Within r2SCAN meta-GGA, MgFeNi2B2 (space group P62) is found to have a shear modulus of 89 GPa and a Young's modulus of 231 GPa. Within r2SCAN+U, orthorhombic potassium vanadium bromide (K2VBr4) (space group No. 65) is found to have a volume of 36.8 Å³ per atom. Within r2SCAN meta-GGA, Mn2Fe3Co8Si3 (space group Pm-3m) is found to have a volume of 11.1 Å³ per atom. monoclinic Eu2GeS4 (space group No. 11) was studied in r2SCAN+rVV10, where its calculated band gap equals 0.08 eV. orthorhombic Sc2Hf2ZrPt5 intermetallic (space group No. 63) was studied in r2SCAN meta-GGA, where its energy of formation equals -1.24 eV per atom. Within DFT (PBE), LiYPtGe (space group F-43m) is found to have a density of 8.63 g/cm³, an energy above competing phases of 68 meV/atom and a cohesive energy of 4.60 eV/atom. Pt2ZrAl (space group P63/mmc) was studied in r2SCAN meta-GGA, where its net moment equals 0.00 μB per atom. Within r2SCAN meta-GGA, trigonal cesium lanthanum iridium oxide (CsLaIrO6) (space group No. 149) is found to have a net moment of 0.00 μB per atom.